First-principles data

amorphous (HfO₂)₀.₅₆₈(SiO₂)₀.₃₇₉(Al₂O₃)₀.₀₅₃
functional: r²SCAN+rVV10
remark: a learned potential made the glass
high-frequency dielectric constant: 3.40
static dielectric constant: 11.2

amorphous (Ta₂O₅)₀.₅₅(Al₂O₃)₀.₄₅
functional: r²SCAN+rVV10
remark: a learned potential made the glass
high-frequency dielectric constant: 3.70
static dielectric constant: 13.5

amorphous Si₀.₅₆B₀.₄₄O₁.₂₅₁N₀.₃₅₃
functional: r²SCAN+rVV10
remark: a learned potential made the glass
high-frequency dielectric constant: 2.43
static dielectric constant: 4.24

amorphous Si50Mg40Li10 oxide
functional: r²SCAN+rVV10
remark: a learned potential made the glass
high-frequency dielectric constant: 2.46
static dielectric constant: 7.24

amorphous Si₂₃As₁₈Te₁₈Se₄₁ (at.%)
functional: r²SCAN+rVV10
remark: a learned potential made the glass
high-frequency dielectric constant: 6.87
static dielectric constant: 9.16

amorphous Ge₂₄As₃₀Se₂₀S₂₆ (at.%)
functional: r²SCAN+rVV10
remark: a learned potential made the glass
high-frequency dielectric constant: 7.62
static dielectric constant: 10.5

amorphous (Ta₂O₅)₀.₆₄(Al₂O₃)₀.₁₆₂(BaO)₀.₁₉₈
functional: r²SCAN+rVV10
remark: a learned potential made the glass
high-frequency dielectric constant: 3.85
static dielectric constant: 16.7

amorphous Hf85Zr9Sc6 oxynitride with 50% N
functional: r²SCAN+rVV10
remark: a learned potential made the glass
high-frequency dielectric constant: 6.21
static dielectric constant: 27.7

amorphous Ge₁₄As₈Sb₁₄Te₆₄ (at.%)
functional: r²SCAN+rVV10
remark: a learned potential made the glass
high-frequency dielectric constant: 21.3
static dielectric constant: 51.2

amorphous Ge₃₆Te₁₄S₅₀ (at.%)
functional: r²SCAN+rVV10
remark: a learned potential made the glass
high-frequency dielectric constant: 6.50
static dielectric constant: 10.1

amorphous SnO₂–ZnO (70 mol% SnO₂, 30 mol% ZnO)
functional: r²SCAN+rVV10
remark: a learned potential made the glass
high-frequency dielectric constant: 4.28
static dielectric constant: 14.1

amorphous As5Se86Te9
functional: r²SCAN+rVV10
remark: a learned potential made the glass
high-frequency dielectric constant: 8.55
static dielectric constant: 11.8

amorphous Si70Ca30 oxide
functional: r²SCAN+rVV10
remark: a learned potential made the glass
high-frequency dielectric constant: 2.45
static dielectric constant: 6.69

amorphous Si70Y30 oxynitride with 31% N
functional: r²SCAN+rVV10
remark: a learned potential made the glass
high-frequency dielectric constant: 3.35
static dielectric constant: 9.99

amorphous As37Ag5S58
functional: r²SCAN+rVV10
remark: a learned potential made the glass
high-frequency dielectric constant: 7.55
static dielectric constant: 12.5

amorphous Ge₁₄As₈Se₇₈ (at.%)
functional: r²SCAN+rVV10
remark: a learned potential made the glass
high-frequency dielectric constant: 6.62
static dielectric constant: 8.37